Simulation summary

| Compound | Case | Functional | Remark | Ionization potential (IP) [eV] |
|---|---|---|---|---|
| anhydrous magnesium chloride | 2D form | PBEsol | - | 8.23 |
| InSbSe2Te | 2D form | PW91 | doubtful | 5.62 |
| platinum(IV) selenide | 2D form | PBE | - | 5.73 |
| SnSb2Te4 | 2D form | HSE03 | - | 4.86 |
| boron antimonide | 2D form | PBEsol+D3(BJ) | - | 4.54 |
| SnS2 | sheet, +0.8% uniaxial strain along a shortest lattice vector | PBEsol | - | 6.76 |
| PbHgSe2 | sheet, -0.75% biaxial strain in its plane | r2SCAN | doubtful | 5.97 |
| InGaSSe | sheet, +0.5% biaxial strain in its plane | PBEsol | - | 5.86 |
| zirconium triselenide | 2D form, +0.8% equibiaxial in-plane strain | PBEsol | - | 5.28 |
| ordered Sn0.5Si0.5SSe | 2D form, +2.4% equibiaxial in-plane strain | PBEsol+SOC | doubtful | 5.92 |
| Ga3Se2S | 2D form, +3% equibiaxial in-plane strain | AM05 | - | 5.74 |
| potassium iodide | 2D form, fixed TlI cell | r2SCAN | - | 6.06 |
| In2GaSe3 | 2D form | HSE06@PBE | - | 6.26 |
| cadmium dibromide | 2D form | HSE06 | - | 8.02 |
| Sr3SO6 | 2D form | PBE0@PBE | - | 5.78 |
| BiSbSe3 | 2D form | LDA | doubtful | 5.84 |
| bismuth sulphide | 2D form | LDA | - | 6.54 |
| ordered Mo0.25W0.75Se2 | 2D form | PBEsol | - | 5.20 |
| SnSSe | 2D form | PBE+SOC | doubtful | 6.15 |
| ordered HfNCl0.5Br0.5 | 2D form | HSE06@PBE | doubtful | 7.05 |
| ordered SnSeTe0.25S0.75 | 2D form | PBEsol | - | 5.93 |
| germanium(II) sulfide | 2D form, -0.5% equibiaxial in-plane strain | PBEsol+D3(BJ) | doubtful: it relaxed to a cell whose proportions differ from the given one's by over 8% | 4.64 |
| HfSSe | sheet | HSE06@PBE | - | 6.29 |
| TiSSe | 2D form, fixed SnSSe cell | WC | - | 5.97 |